DFT results

DFT (PBEsol) predicts that hcp Dy (space group P63/mmc) (remark: 4f moments left out) has a spin magnetic moment of Dy of 0.00 μ_B. Experimentally, Dy (P63/mmc) has an ordered moment of 9.5 μB (hexagonal, for Dy, neutron diffraction).